According to r2SCAN+rVV10, one Sr atom on free-standing monolayer 1H-MoSe2 with two neighbouring empty Se columns (where it lands, in a periodic sheet of 77 atoms) has a HOMO energy relative to the vacuum level on the atom's side of -4.47 eV and a LUMO energy relative to the vacuum level on the atom's side of -4.11 eV.
At the HSE06+rVV10 on r2SCAN+rVV10 geometries level, single Pb atom on unsupported 1H-phase WSe$_{2}$ monolayer with one substitutional O at an upper-face Se site (binding site reached from above, in-plane periodic sheet, 81 atoms per cell excluding the adatom) shows a HOMO energy relative to the vacuum level on the atom's side of -4.15 eV and a LUMO energy relative to the vacuum level on the atom's side of -3.48 eV.
According to HSE06+rVV10 on r2SCAN+rVV10 geometries, one Zr atom on substrate-free monolayer 1H-MoSe$_{2}$ with one vacant Mo site (adsorbed state, 80-atom supercell of the sheet) has a HOMO energy relative to the vacuum level on the atom's side of -4.61 eV and a LUMO energy relative to the vacuum level on the atom's side of -4.03 eV.
At the r2SCAN+rVV10 level, single Cs atom on freestanding monolayer 1H-WS$_{2}$ with one W and its six coordinating S atoms removed (adsorbed state, 74-atom supercell of the sheet) shows a HOMO energy relative to the vacuum level on the atom's side of -5.01 eV and a LUMO energy relative to the vacuum level on the atom's side of -4.75 eV.